DFT results

## Al4As4Ga3N3 [Imm2, #44], +4.5% shear strain between [010] and [001]
DFT (PBEsol) results
density of states within about 0.4 eV of the Fermi level: 0.133 states/eV per atom
energy relative to the unstrained cell: 6.295 meV/atom
shear stress: 2.669 GPa

## rock-salt ScSe [Fm-3m], -4.5% biaxial strain in the (111) plane, other dimensions held
rSCAN results
theoretical band gap: 0.0 eV